1. V3ReS8 (space group Pmm2): PBE+D3(BJ) DOS near E_F (about ±0.4 eV) 0.316 states/eV per atom, spin polarisation near the Fermi level -16.15 %, largest atomic spin magnetic moment 0.566 μ_B